First-principles data

ωB97M-V/SMD//B3LYP-D4 predicts that the fifth transition state in the aqueous cleavage of the Si-O bond of SiF3-OPO(OH)2 (a cluster model of phosphosilicate glass) by HF2⁻ (3 further explicit waters, etchant at 1 mol/L, associative path; at this point: Si-F forms and H transfer) has a Wiberg bond index of the Si–O bond to the leaving group of 0.60, a charge of the central Si in Knizia's intrinsic atomic orbital scheme of 2.05 e, a net atomic charge of the leaving O from IAO population analysis of -0.98 e and a WBI(Si–F, forming) of 0.04.